Calculated properties

1. indium bismuthide (space group P2/m), ordered P2/m structure with 42% unlike-atom pairs: SCAN (remark: doubtful: it includes the strain energy of another functional's geometry) energy measured from that of the P2/m ordering with an unlike-pair fraction of 50% 12.44 meV/atom